DFT results

## Sr2CrO4Cl [Pbcm], neutral C interstitial, 32-atom cell
r²SCAN+rVV10 results
theoretical width of the largest electronic gap close to E_F: 1.265 eV
theoretical E_gap (HOMO-LUMO): 0.000 eV

## PtSn₄ intermetallic [No. 68], Pd_{Pt} defect, doped with 25% palladium
GGA-PBE results
mean dopant–neighbour distance over the 8 closest atoms: 2.835 angstrom

## hafnium zirconium titanium oxide (HfZrTi₂O₈) [No. 21]
MACE-MPA-0 (machine-learned potential) results
volume: 13.2 Å3/atom

## ordered Rb₀.₅K₀.₅Cl [No. 123], (110) surface, 16.4 Å thick film
HSE06@PBE results
electron affinity χ: 1.07 eV

## ZrSSe [No. 164], sheet, number of layers: 2
DFT-LDA results
theoretical direct gap E_g,dir: 1.088 eV

## indium gallium aluminum oxide (InGa₂AlO₆) [No. 146]
GGA-PBEsol results
Θ_D (elastic): 586.1 K

## orthorhombic NaO4Cl [Cmcm], (001) surface, 7.1 Å film
PW91 results
remark: doubtful: it includes the strain energy of another functional's geometry
surface energy γ: 0.16 J/m^2

## Sc2PtZn [Fm-3m], (110) surface, 9.3 Å film
GGA-PBE results
remark: doubtful: it includes the strain energy of another functional's geometry
surface energy γ: 1.16 J/m^2

## fluorite-type CoSi₂ [No. 225], (111) surface, 12.4 Å thick film
GGA-PBE results
E_vac − E_F: 5.02 eV
measured: CoSi2 (Fm-3m): work function 4.4 eV

## delafossite PdCoO₂, N_{O} defect, doped with 12.5% nitrogen
GGA-PBE results
lattice parameter a: 2.859 angstrom
cell parameter along the c axis: 17.81 angstrom
mean dopant–neighbour distance over the 4 closest atoms: 1.888 angstrom
change in average atomic volume: -0.349 %

## PdPtGe [P1], neutral Pt-on-Pd antisite (site 3 of 3), 27-atom cell, from the pure elements
PET-OMat-S (machine-learned potential) results
formation energy: 0.21 eV

## zincblende ZnS [No. 216], (110) surface, 9.5 Å thick film
HSE06@PBE results
theoretical E_gap: 3.55 eV
measured: bulk ZnS (β, zincblende, F-43m): band gap 3.84 eV

## S [No. 152], Sb_{S} defect, site fraction 1/27
HSE06@PBE results
remark: doubtful
theoretical width of the largest electronic gap close to E_F: 1.645 eV
measured: undoped S (Fddd): band gap 2.5 eV

## BaMg2Sb2 [P-3m1], (10-11) surface, 11.2 Å film
GGA-PBE results
average nearest-neighbor distance ⟨d_NN⟩: 2.945 angstrom
film thickness t from the outermost nuclear positions: 10.64 angstrom
minimum atomic pair distance r_min: 2.731 angstrom

## CoNi2 [P-3m1], (0001) surface, 18.0 Å film
GGA-PBEsol results
total magnetic moment per atom: 1.02 μ_B/atom

## ordered Zr₀.₅Ti₀.₅Si [No. 26]
PET-OMat-S (machine-learned potential) results
remark: without LO-TO splitting
highest Γ-point phonon frequency: 416 cm-1